Simulation summary

one W atom on a free-standing octahedral (1T) PtSe2 monolayer missing one Se atom from the upper face and a nearest Se atom from the lower face, relaxed adsorption geometry
functional: r²SCAN+rVV10
q_Bader(W): 1.33 e
Hirshfeld magnetic moment of W: 0.51 Bohr magnetons
total magnetic moment: 0 Bohr magnetons
d_min(W–Pt): 2.34 angstrom
d_min(W–Se): 2.50 angstrom

noncrystalline SiO2 surface with 4.1 OH per 100 Å², etch step (*O)2SiCl2 + HF(g) → (*O)SiCl2F + *OH (HF breaking the Si-O back bond; once the site has reacted with 1 HCl), reacting Si: initial d(Si-O) = 1.60, 1.61 Å, d(Si-Cl) = 2.02, 2.04 Å, 1.61 Å bond broken, 1.45 nm² supercell
functional: r²SCAN+rVV10
remark: one patch of a glass that a learned potential made; one site of one small amorphous model; the surface is metastable, as it has a lower form; charges from the smooth valence density
summed Bader partial charge of the atoms supplied by the gas (transition state): -0.08 e
total QTAIM charge of the gas-derived atoms with the reaction products adsorbed: -0.15 e

Al [Fm-3m], vanadium replacing aluminum at the intrinsic stacking fault on the (111) plane
functional: RPBE on r²SCAN geometries
remark: not checked against measurements; the reference site may not be converged; this method finds another magnetic state
segregation energy at the site closest to the fault plane (negative = bound): 0.024 eV
ΔE_seg (most favorable site near the fault, negative = segregation favored): -0.032 eV

bare Co(0001) versus amorphous TiO2 with 4.1 OH per nm², initial uptake of TiCl4 with no inhibitor, precursor at 10 Pa
functional: transition-state theory on rev-vdW-DF2//r²SCAN+rVV10 (no better than guessing on published processes)
remark: this method missed its lab check on sticking probabilities; first steps on ideal surfaces, not a film's selectivity; one patch of a glass that a learned potential made; this approach missed its lab check on selectivity; uptake on Co(0001) may be too high; uptake on TiO2 may be too high
log10 of the uptake rate ratio of Co(0001) to TiO2 at 150 °C: 0.0
log10 of the uptake rate ratio of Co(0001) to TiO2 at 250 °C: 0.0
log10 of the uptake rate ratio of Co(0001) to TiO2 at 350 °C: 0.0

t-HfO2:Mg (P42/nmc) with 3.12% Mg on the cation sublattice and 1.56% charge-compensating V_O on the O sublattice, coherent with the (111) plane of the polar phase at +3% biaxial strain, in its own most stable orientation, one SQS supercell (Hf31MgO63)
functional: r²SCAN+rVV10
remark: the tetragonal cell is distorted, and is tetragonal only on average
cell volume per cation: 33.85 Å^3
mean in-plane stress (tensile positive): 2.3 GPa

non-crystalline In–Ga–Zn oxide with [In]:[Ga]:[Zn] = 3:1:2, Ga atom (bonded to 4 O; 3.45 Å from the defect) at an O vacancy (charge +2; the missing O was bonded to 2 In and 1 Ga; nearest metals In at 2.3 Å, In at 2.4 Å, Ga at 2.6 Å, Zn at 3.4 Å and Ga at 3.5 Å)
functional: r2SCAN meta-GGA
remark: such values missed their lab check; a learned potential made the glass
⁷¹Ga quadrupole coupling constant (C_Q): -18.2 MHz
electric-field-gradient (EFG) asymmetry η: 0.11

unsupported puckered SnS monolayer with two adjacent S atoms removed from the same plane
functional: HSE06 hybrid DFT
remark: the same atoms are lower as another defect; one charge is never the lowest in HSE06 (negative U); such values missed their lab check
donor level (0/+) above Ev: 0.83 eV
donor level (0/+) below Ec: 1.40 eV
defect level ε(+1/0) with respect to the vacuum level: -4.38 eV

bare monoclinic HfO2(-111), F atom (bonded to Hf of the surface) of reacted MoF6 (split into F5Mo (on Hf and O) and F (on Hf)), coverage 0.76 per nm²
functional: r²SCAN+rVV10
remark: other products may be lower
F(adsorbate)-Hf(surface) bond distance: 2.03 angstrom
height along the surface normal, measured from the adsorbate-free slab's topmost heavy atom: 0.3 angstrom

the aqueous cleavage of the Ge-O bond of GeCl(OH)2-OGeH3 (a cluster model of GeO2) by OH⁻, 3 further explicit waters, etchant at 1 mol/L, associative path
functional: LC-ωPBE-D3(BJ)/SMD//B3LYP-D4
remark: this method missed its lab check; the change with temperature is unreliable
log10 of the Eyring rate constant per bond (s⁻¹) at 80 °C and 1 M etchant: 4.2

Pt(MeCp)Me3 adsorbed on bare RuAl(110), coverage 1.00 per nm², reacted: split into PtC8H12 (on Al and Ru), CH3 (on Al and Ru) and H (on Ru), 4 Pt-C and 1 C-H bonds opened
functional: r²SCAN+rVV10
remark: this method missed its lab check; other products may be lower
ΔE_ads, reactive, from the gas phase (exothermic < 0): -3.38 eV

O vacancy close to the o-Hf0.5Zr0.5O2(100)/a-Al2O3 heterointerface, d = 0.0 Å from interface 1 into a-Al2O3, first shell 2 Al / 1 Hf / 1 Zr
functional: HISS
remark: one site in one model; shallow levels aren't counted; a lower structure may be missing
stable charge state (EF at VBM of orthorhombic Hf0.5Zr0.5O2): 2 e
most stable charge state for EF at the conduction band minimum of orthorhombic Hf0.5Zr0.5O2: -1 e

Li5In4 [P-3m1], r2SCAN-optimized geometry
functional: LAK
(ρ₀λ)_a, constant mean free path: 24.8 ×10⁻¹⁶ Ω m²
(ρ₀λ)_c, constant mean free path: 24.0 ×10⁻¹⁶ Ω m²
product of bulk resistivity and electron mean free path ρ0λ (constant λ, conductivity averaged over directions): 24.5 ×10⁻¹⁶ Ω m²

P in place of one W atom 4.4 Å below the W(110) surface
functional: BEEF-vdW on rescaled rev-vdW-DF2 geometries
remark: the same calculation in rev-vdW-DF2 missed its lab check on pure metals
E_form(P_W) with respect to PH3(g) − 3/2 H2(g) and solid W: 1.20 eV

wurtzite-type GaN substituted with magnesium on 6.25% of the cation sites and compensating nitrogen vacancies on 2.08% of the nitrogen sites, σ = 0, single SQS configuration, Ga45Mg3N47
functional: r2SCAN meta-GGA
remark: the same calculation in r2SCAN+rVV10 missed its lab check
high-frequency relative permittivity ε∞ perpendicular to c: 5.48
optical dielectric constant along the c-axis: 5.72

H-covered 4H-SiC(000-1) with bilayer steps, reaction SiH2(g) + H* → SiH3* (insertion in a surface bond) at a surface Si atom at a step's edge, 2.62 nm² cell
functional: transition-state theory on RPBE//r²SCAN+rVV10
remark: not checked against measurements; a structure isn't fully relaxed
common logarithm of the barrier-crossing frequency per free site, in s⁻¹, from the gas at 1 Torr and 1100 °C: 3.7
common logarithm of the barrier-crossing frequency per free site, in s⁻¹, from the gas at 1 Torr and 1350 °C: 3.7
common logarithm of the barrier-crossing frequency per free site, in s⁻¹, from the gas at 1 Torr and 1600 °C: 3.6

La3Ru8B6 [Fmmm], r2SCAN-optimized geometry with lattice parameters a < b < c
functional: LAK + Boltzmann transport with a constant relaxation time
remark: the same calculation in r2SCAN missed its lab check on Hall coefficients for a constant mean free path; a component's sign depends on the scattering that is assumed
ordinary Hall coefficient R0 at 295 K in a weak field parallel to a (negative for electron-like carriers): 0.626 ×10⁻¹⁰ m³/C
ordinary RH at 295 K (H ∥ b, low-field limit, negative if electron-like): 1.82 ×10⁻¹⁰ m³/C
low-field ordinary Hall coefficient RH at 295 K for B ∥ c: -1.95 ×10⁻¹⁰ m³/C
direction-averaged ordinary low-field Hall coefficient RH at 295 K (negative for electrons): 0.163 ×10⁻¹⁰ m³/C

amorphous InGaZnO4, O atom (of a hydroxyl; neighbours In at 2.13 Å (which has 5 O), In at 2.17 Å (6 O); H at 0.985 Å; 0.98 Å from the defect) at an O vacancy holding two H (charge 0; as one H on metal and a hydroxyl; the missing O was bonded to 3 In; nearest metals In at 2.0 Å, In at 2.1 Å, In at 2.3 Å, Zn at 3.0 Å and Zn at 3.2 Å)
functional: r2SCAN meta-GGA
remark: not checked against measurements; a learned potential made the glass; it may ionize in a larger cell; includes a lasting rearrangement of the glass; with the core hole its sign may differ
initial-state O 1s core-level shift (CLS) from the mean O binding energy in the defect-free film: 0.71 eV
O 1s binding energy shift without final-state effects, relative to the same atom in the absence of the defect: 0.91 eV

the gas-phase reaction Ti(iPr)(OMe)3 → Ti(OMe)3 + iPr
functional: a collision-limit estimate on ωB97M(2)//PBE0-D3(BJ)
remark: not checked against measurements
log10 of the upper limit to the high-pressure-limit rate constant (s⁻¹) at 200 °C: -2.2
log10 of the upper limit to the high-pressure-limit rate constant (s⁻¹) at 300 °C: 1.9
log10 of the upper limit to the high-pressure-limit rate constant (s⁻¹) at 400 °C: 4.8

Nb [Im-3m], Rh on Nb's site at the coherent twin boundary on (112), after sliding sideways from the ideal structure
functional: RPBE on r²SCAN geometries
remark: not checked against measurements
segregation energy at the site closest to the fault plane (negative = bound): 0.086 eV

single tungsten adatom on suspended monolayer TiS2 (1T polytype) without defects, relaxed adsorption geometry
functional: r²SCAN+rVV10
q_Bader(W): 0.90 e
Hirshfeld magnetic moment of W: 0.00 Bohr magnetons
total magnetic moment: 0 Bohr magnetons
d_min(W–S): 2.25 angstrom
d_min(W–Ti): 2.76 angstrom

elementary step cyclo[CH(O)CHCH2CHCHCH]* → cyclo[CCH(O)CHCH2CHCH]* + H* on the Ir(211) surface
functional: rev-vdW-DF2
remark: not checked against measurements
energy change of the surface reaction, each species adsorbed on its own: 0.08 eV

cubic diamond (C), silicon-vacancy complex (V_C–Si_C), ground-state structure at each charge state q
functional: DD-r²SCAN
double acceptor level (2−/−) above Ev: 2.39 eV
dε(-1/-2)/dP, referenced to the VBM: 0 meV/GPa
pressure coefficient of EC − ε(-1/-2): 5 meV/GPa

interstitial hydrogen in amorphous indium gallium oxide (In:Ga = 1:5), sample-averaged, EF = CBM, ½H2 reference
functional: HSE06 (relaxed in HSE06)
remark: a learned potential made the glass; not checked against measurements
formation energy E^f[X^q] of the lowest-energy site, q = +1: -0.59 eV
defect formation energy at the lowest-energy site (q = -1, only the hydride counted for q = -1): 0.40 eV

dissociative attachment process e + Ge(O)H → O + GeH⁻ in the gas phase
functional: r²SCAN-D4//ωB97X-D3(BJ)
remark: not checked against measurements
thermodynamic threshold energy at 0 K: 3.45 eV

polar orthorhombic (space group No. 29) Hf0.5Zr0.5O2 co-substituted with Al (12.5% of cation sites) and Si (6.25% of cation sites) plus compensating O-site vacancies (3.12% of O sites), σ = 0, single SQS configuration, Hf13Zr13Al4Si2O62
functional: HSE06 hybrid DFT
remark: not checked against measurements; the polar phase is strongly distorted
calculated band-gap energy (counting any defect levels): 4.8 eV

gas-phase dissociative ionization e⁻ + Si(iPr)Cl3 → Si(iPr)Cl2 + Cl⁺ + 2 e⁻
functional: r²SCAN-D4//ωB97X-D3(BJ)
remark: not checked against measurements
thermodynamic threshold energy at 0 K: 17.71 eV

non-crystalline TiO2 with 4.1 surface OH groups per square nanometer, reaction O-H* + Ti(NMe2)4 → O-Ti(NMe2)3* + HNMe2 (Ti(NMe2)4 = tetrakis(dimethylamido)titanium) at a full inhibitor layer of butanethiol (bound by BuSH + OH* → C4H9S* + H2O; 2.7 per nm²), less one molecule per cell,, surface cell area 1.46 nm², p = 10 Pa
functional: transition-state theory on optB88-vdW//r²SCAN+rVV10
remark: not checked against measurements; one patch of a glass that a learned potential made; with estimated vibrations
log10 of the net rate per site in s⁻¹ at 150 °C, ignoring competing reactions: 4.2
log10 of the net rate per site in s⁻¹ at 250 °C, ignoring competing reactions: 4.2
log10 of the net rate per site in s⁻¹ at 350 °C, ignoring competing reactions: 4.1

gas-phase reaction La(OMe)3 + NH3 → La(NH2)(OMe)2 + MeOH
functional: ωB97M-V//PBE0-D3(BJ)
remark: not checked against measurements
heat of reaction at 298 K (ΔH, negative if exothermic): 85.6 kJ/mol
Gibbs free energy of reaction at 298 K and 1 bar: 82 kJ/mol
Gibbs free energy of reaction at 500 K and 1 bar: 77 kJ/mol
Gibbs free energy of reaction at 700 K and 1 bar: 72 kJ/mol

HfZrO4 [Pc], oxygen monovacancy, O site, 2 Hf + 2 Zr neighbours at a mean 2.19 Å, net moment 1 μB at charge -1 and 0 μB at charge -2
functional: DD-r²SCAN
remark: such values missed their lab check
structural relaxation energy of the q = -1 state from the atomic positions of the q = -2 state: 0.78 eV
Huang-Rhys parameter for charge state -1, from the relaxed geometry of charge state -2: 19
accepting-mode phonon energy ħΩ for charge state -1, along the -1/-2 configuration coordinate: 32 meV
structural relaxation energy of the q = -2 state from the atomic positions of the q = -1 state: 0.71 eV
Huang-Rhys parameter for charge state -2, from the relaxed geometry of charge state -1: 17
accepting-mode phonon energy ħΩ for charge state -2, along the -1/-2 configuration coordinate: 32 meV

InP, oxygen incorporated on the phosphorus sublattice, 1E20 defects/cc, defect charge +1, free-carrier scattering off
functional: r²SCAN + T-matrix and Boltzmann transport
remark: this method missed its lab check on dopants that give free carriers; the change in the bonds probably reaches beyond the atoms calculated
mean phonon-defect scattering rate at 0.5 THz (mass perturbation only): 0.00085 ns⁻¹
mean phonon-defect scattering rate at 1 THz (mass perturbation only): 0.017 ns⁻¹
mean phonon-defect scattering rate at 1.5 THz (mass perturbation only): 0.14 ns⁻¹
mean phonon-defect scattering rate at 2 THz (mass perturbation only): 0.73 ns⁻¹
mean phonon-defect scattering rate at 3 THz (mass perturbation only): 0.56 ns⁻¹

isolated neutral Be–S atom pair, lowest electronic state found, relative to the separated-atom limit
functional: scalar-relativistic CCSD(T)
remark: not checked against measurements
E_int at R = 0.35 Å: 516.5 eV
E_int at R = 0.4 Å: 370.2 eV
E_int at R = 0.45 Å: 270.0 eV
E_int at R = 0.5 Å: 200.6 eV
E_int at R = 0.6 Å: 117.4 eV
E_int at R = 0.7 Å: 74.20 eV

Al(C2H5)F* → AlF* + C2H5* on Al-terminated γ-TiAl(110)
functional: optB88-vdW//rev-vdW-DF2
remark: the same calculation in rev-vdW-DF2 missed its lab check; the top lies below the separated reactants or products
activation energy from the adsorbed reactant: 0.51 eV